We ran DFT-PBEsol on C2HfN2Ti3 (P4mm) and found that its minimum optical phonon frequency ω_min at the Γ point (imaginary modes negative) is 148.1 1/cm.